First-principles data

1. solid Cu(S2CNMe2)2, C2/c molecular crystal with 4 formula units in the primitive unit cell: r2SCAN-D4//rev-vdW-DF2 (remark: the same calculation in rev-vdW-DF2 missed its lab check on differences between like compounds) static sublimation energy without vibrational contributions 147.2 kJ/mol, molar sublimation enthalpy Δ_subH_m(298 K) 142.3 kJ/mol, D4 contribution to ΔE_sub (static) 74.8 kJ/mol
2. solid Zr(mmp)2(OtBu)2, molecular crystal, space group P212121, 4 formula units per primitive cell, an ordered model of a disordered crystal: r2SCAN+rVV10//rev-vdW-DF2 (remark: the same calculation in rev-vdW-DF2 missed its lab check on differences between like compounds) static sublimation energy without vibrational contributions 135.2 kJ/mol, enthalpy of sublimation at 298 K, estimated as the static sublimation energy minus 2RT 130.3 kJ/mol
3. solid Mg(C8H21N2Si)2 (C8H21N2Si has SMILES CN(C)CCC[N-][Si](C)(C)C), P1̄ molecular crystal with 4 formula units in the primitive unit cell: PBE0-D4//rev-vdW-DF2 (remark: the same calculation in rev-vdW-DF2 missed its lab check on differences between like compounds) static sublimation energy without vibrational contributions 106.5 kJ/mol, enthalpy of sublimation at 298 K, estimated as the static sublimation energy minus 2RT 101.5 kJ/mol, D4 contribution to ΔE_sub (static) 115.7 kJ/mol
4. solid Zr(C15H28N3)(hmds)(NMe2)2 (C15H28N3 has SMILES CN(C)C(=NC1CCCCC1)[N-]C1CCCCC1), P1̄ molecular crystal with 2 formula units in the primitive unit cell: rev-vdW-DF2 (remark: this method missed its lab check on differences between like compounds; this functional's sublimation energies depend on the pseudopotentials) static sublimation energy without vibrational contributions 163.5 kJ/mol, enthalpy of sublimation at 298 K, estimated as the static sublimation energy minus 2RT 158.6 kJ/mol, intermolecular cohesive energy (molecules fixed in their crystal conformation) 169.6 kJ/mol, conformational energy change from the in-crystal to the relaxed gas-phase geometry -6.1 kJ/mol